DFT results

clean TiN(100), reaction Si2Cl6 → Si(SiCl3)Cl2* + Cl* at a full inhibitor layer of butanethiol (bound by BuSH → C4H9S* + ½ H2; 5.6 per nm²), less one molecule per cell,, slab cell with a surface area of 1.78 nm²
functional: r2SCAN+rVV10
remark: not checked against measurements; a product has no bond to the surface, and might desorb; includes a rearrangement of the surface; other bonds change too; the inhibitors move aside, over an unknown barrier; the reference layer relaxed to a lower form
ΔE, separated reactants → adsorbed products: -0.02 eV

β-Si3N4(0001) with 6.0 OH and 6.0 NH per nm², carrying the product of O-H* + Mo(NtBu)2(NMe2)2 → O-Mo(NtBu)2(NMe2)* + HNMe2, reaction Mo(NtBu)2(NMe2)* + H2 → MoH(NtBu)(NHtBu)(NMe2)*, slab cell with a surface area of 1.50 nm²
functional: optB88-vdW//r2SCAN+rVV10
remark: not checked against measurements; the precursor's own reaction is doubtful; the slab has a lower form
ΔE, separated reactants → adsorbed products: 0.11 eV